Simulation summary

## free-standing single layer of 1T-HfS2 with one adsorbed fluorine atom
dielectric-dependent range-separated hybrid r²SCAN results
remark: the same atoms are lower as another defect; such values missed their lab check
transition level above valence band (+1/-1): 0.77 eV
transition level below conduction band (+1/-1): 2.28 eV
transition level relative to the vacuum level (+1/-1): -6.72 eV

## free-standing (101) slab of tetragonal (P42/nmc) HfO2 with 5 cation layers, Miller indices referred to a 3.6 × 3.6 × 5.2 Å cell, 6 H2O adsorbed per 45 Å² surface cell on each side
LDA on r²SCAN+rVV10 geometries results
remark: not checked against measurements
energy relative to the bulk monoclinic (P21/c) phase and free H2O at 0 K: -296.4 meV per cation
energy of the crystal that it was cut from relative to the bulk monoclinic (P21/c) phase: 114.6 meV per cation

## ligand-exchange intermediate for MoO2Br2(g) + AlI3(g) → MoO2BrI(g) + AlBrI2(g), singlet state, old and new bonds both present
PBE0-D3(BJ)//ωB97X-D3(BJ) results
remark: not checked against measurements
enthalpy at 298 K relative to the separated reactants: -47.4 kJ/mol

## reaction Mo(PhEt)2* + O* → Mo(cyclo[C(CHCH3)CHCHCHCHCH])(PhEt)* + OH* on Mo(110) precovered with 4.6 O per nm², 1.75 nm² cell, PhEt: ethylbenzene
harmonic transition-state theory on RPBE//rev-vdW-DF2 results
remark: may be too fast, as any rise to the separated fragments isn't counted
log10 of the forward rate constant in s⁻¹ (200 °C, per site at unit coverages): -4.4
log10 of the forward rate constant in s⁻¹ (300 °C, per site at unit coverages): -1.4
log10 of the forward rate constant in s⁻¹ (400 °C, per site at unit coverages): 0.7

## a-InGaO (In:Ga = 3:1), O atom (bonded to 3 In; 3.89 Å from the defect) at interstitial H (charge -1; as a hydroxyl; nearest metals In at 2.5 Å, In at 2.7 Å, In at 2.7 Å, In at 2.7 Å and In at 2.8 Å)
HSE06 on r²SCAN geometries results
remark: such values missed their lab check; a learned potential made the glass; it may ionize in a larger cell; metals trap two of the electrons, and in HSE06 such forms are almost never as stable as charge +1
quadrupole coupling C_Q of ¹⁷O: 3.85 MHz

## AlSb, Ru substituting for Al (Ru_Al)
DD-RSH-CAM results
remark: spin-orbit coupling matters here, and is left out; less sure for a partly filled d or f shell; a charge may not be stable
transition level above valence band (0/-1): 0.99 eV
transition level below conduction band (0/-1): 0.80 eV
transition level above valence band (-1/-2): 1.08 eV
transition level below conduction band (-1/-2): 0.71 eV

## the reaction Ti(CH3CH(CH3)O)(NH2)* → Ti(CH3CH(CH3)OH)(NH)* on N/Ti-terminated TiN(100)
rev-vdW-DF2 results
remark: this method puts whole depositions too far uphill
reaction energy (each species adsorbed separately): 1.85 eV

## gas-phase reaction Ca(OiPr)2 → CaH(OiPr) + Me2CO
transition-state theory on ωB97M(2)//ωB97M-V results
remark: not checked against measurements; the saddle lies below the separated products
log10 of the high-pressure rate constant in s⁻¹ (200 °C): -4.0
log10 of the high-pressure rate constant in s⁻¹ (300 °C): 0.1
log10 of the high-pressure rate constant in s⁻¹ (400 °C): 2.9

## free-standing single layer of 1T-SnSe2 with one adsorbed bismuth atom
r²SCAN+rVV10 + SOC results
remark: such values missed their lab check
transition level above valence band (+2/+1): -0.21 eV
transition level below conduction band (+2/+1): 1.29 eV
transition level relative to the vacuum level (+2/+1): -6.50 eV

## anatase TiO2 with 1 Si for Ti in 8 formula units, (001) film at -2% biaxial strain, space group P2, the ideal anatase cell's axes a ≤ b, single domain at 0 K and fixed strain
DFT (LDA) results
remark: the same calculation in r2SCAN+rVV10 missed its lab check
mean static permittivity: 27.1
static permittivity normal to the film: 23.7
static permittivity along a: 28.8
static permittivity along b: 28.8
static permittivity along c: 23.7

## dissociative electron capture by gaseous ReO3(NH2) to give ReO2(NH2) + O⁻
CCSD(T)//ωB97X-D3(BJ) results
remark: not checked against measurements; some of this molecule's thresholds have a large triples correction
thermochemical threshold energy at 0 K: 4.39 eV

## In-Ga-Zn oxide (amorphous, 2:1:2 metal atomic ratio), O atom (bonded to 1 In and 3 Ga at 1.86 to 2.24 Å), quenched, defect-free, sample ID 2
LAK on r²SCAN geometries results
remark: such values missed their lab check; a learned potential made the glass
quadrupole coupling C_Q of ¹⁷O: -1.96 MHz

## CH3 adsorbate on a Sc/Si-terminated ScSi(010) slab (bulk axes c < a < b)
RPBE//rev-vdW-DF2 results
remark: the same calculation in rev-vdW-DF2 missed its lab check on binding energies; the program warned about an electronic state
harmonic free energy of adsorption at 10 Pa (200 °C): -0.73 eV
harmonic free energy of adsorption at 10 Pa (300 °C): -0.51 eV
harmonic free energy of adsorption at 10 Pa (400 °C): -0.28 eV

## a-InZnO (In:Zn = 1:2), O atom (neighbours Zn at 2.03 Å (which has 5 O), In at 2.15 Å (6 O), Zn at 2.17 Å (5 O), In at 2.20 Å (5 O); 2.46 Å from the defect) at interstitial H (charge 0; as H on metal; nearest metals Zn at 2.2 Å, In at 2.5 Å, In at 2.6 Å, In at 2.9 Å and Zn at 3.0 Å)
LAK on r²SCAN geometries results
remark: a learned potential made the glass; the structure isn't a minimum in HSE06; this form is never the stable one in HSE06
net s spin on the atom (in its PAW sphere): 0.002 electrons
net p spin on the atom (in its PAW sphere): 0.077 electrons

## 2H-MoS2 [P6_3/mmc, No. 194], C substituting for S paired with the H interstitial (C_S–H_i), 2H polytype, at the measured lattice, charge -1, atom: Mo with 1 C at 2.11 Å and 5 S at 2.40 to 2.41 Å, 2.1 Å from the defect
HSE06 ΔSCF on r²SCAN geometries results
remark: such values missed their lab check, which had only other elements
core-level Mo 3d binding-energy shift (relative to the perfect crystal): -0.67 eV

## near-interfacial interstitial H in a stack of nitrided SiO2 on the polar faces of 4H-SiC, nitrided SiO2/4H-SiC(0001) interface 1 (Si face), 1.9 Å into the a-SiO2, bound to 1 N in the +1 charge state and 1 Si in the -1 state
DFT-r2SCAN results
remark: one site in one model; one charge is only metastable; the same calculation in HSE06 missed its lab check
transition level above valence band of 4H-SiC (+1/0): 3.17 eV

## amorphous InGaZnO4 quenched at 3 K/ps, In atom (with a share of the trapped electrons; neighbours O at 2.10, 2.16 and 2.29 Å; nearest metal Ga at 2.80 Å; 1.72 Å from the defect) at an O vacancy holding one H (charge -1; as H on metal; the missing O was bonded to 1 In, 1 Ga and 1 Zn; nearest metals In at 1.7 Å, Ga at 1.8 Å, Zn at 2.1 Å, Zn at 2.8 Å and Ga at 3.1 Å)
r²SCAN ΔSCF results
remark: not checked against measurements; a learned potential made the glass; metals trap two of the electrons, and in HSE06 such forms are almost never as stable as charge +1; without the cell's charged background, about 0.2 eV higher per unit of positive charge
core-level In 3d binding-energy shift (relative to its element's mean in the defect-free film): -0.09 eV

## bare Si(100), with buckled dimers (p(2×2)), one impact of a neutral 25 eV Ar atom, incident along the normal, on a line that passes 1.31 Å from Si 0.7 Å below the top and 0.90 Å from Si 1.4 Å below the top, slab at 0 K, at the moment of the greatest force on the projectile
RPBE on r²SCAN geometries results
remark: not checked against measurements; one trajectory, not a mean
potential energy (relative to the slab at rest and the projectile far away): 10.91 eV

## bare TiN(100) versus amorphous SiO2 with 4.1 OH per nm², initial uptake of RuO4 after the inhibitor acetylacetone (enol) (100 Pa; a full layer wherever it stays), under 10 Pa of precursor
transition-state theory on rev-vdW-DF2//r²SCAN+rVV10 (no better than guessing on published processes) results
remark: this method missed its lab check on sticking probabilities; first steps on ideal surfaces, not a film's selectivity; one patch of a glass that a learned potential made; the limits are for a further step that takes 1 s or no time; the slab has a lower form; this approach missed its lab check on selectivity; uptake on TiN(100) is rough
lower limit of log10 of the uptake rate on TiN(100) over that on SiO2 (150 °C): 10.3
lower limit of log10 of the uptake rate on TiN(100) over that on SiO2 (250 °C): 8.5
lower limit of log10 of the uptake rate on TiN(100) over that on SiO2 (350 °C): 7.2
upper limit of log10 of the uptake rate on TiN(100) over that on SiO2 (150 °C): 24.7
upper limit of log10 of the uptake rate on TiN(100) over that on SiO2 (250 °C): 23.1
upper limit of log10 of the uptake rate on TiN(100) over that on SiO2 (350 °C): 19.5

## gas-phase electron-impact dissociative ionization MoO2Cl(OH) + e⁻ → O⁺ + MoOCl(OH) + 2e⁻
B2GP-PLYP-D3(BJ)//ωB97X-D3(BJ) results
remark: not checked against measurements
thermochemical threshold energy at 0 K: 20.22 eV

## gaseous WSF⁺, triplet, cation of: fluorosulfidotungsten
ωB97X-D3(BJ) results
harmonic wavenumber (mode 1 of 3 in ascending order): 196 cm-1
harmonic wavenumber (mode 2 of 3 in ascending order): 640 cm-1
harmonic wavenumber (mode 3 of 3 in ascending order): 753 cm-1

## Co(0001) (clean surface), full inhibitor layer of 3-hexyne (bound by hexyne → C6H9* + ½ H2), inhibitor coverage 3.4 nm⁻² (molecules), 1.47 nm² cell
r²SCAN+rVV10 results
diameter of the widest opening once the most weakly held molecule is removed: 3.6 Å
fraction of the surface covered by the molecules' van der Waals spheres: 0.96
diameter of the widest opening: 1.3 Å
mean height of the molecules' top atoms above the surface: 5.0 Å

## HfSiO4 [I4_1/amd, No. 141], Si vacancy (V_Si), charge 0, spin 1, about C1 symmetry, nucleus: O with 2 Hf at 1.97 Å, 2.38 Å from the atom with the most spin
DFT-HSE06 results
remark: a lower, rearranged state exists; the state is in doubt
principal ¹⁷O hyperfine value (smallest in size): -3.86 MHz
principal ¹⁷O hyperfine value (middle in size): -4.74 MHz
principal ¹⁷O hyperfine value (largest in size): -18.9 MHz
core-polarization part of the isotropic ¹⁷O hyperfine coupling: 4.08 MHz

## gas-phase dissociation Si(iBu)Cl3 → SiCl3 + iBu
PBE0-D3(BJ)//ωB97X-D3(BJ) results
remark: not checked against measurements
bond dissociation energy at 0 K: 3.73 eV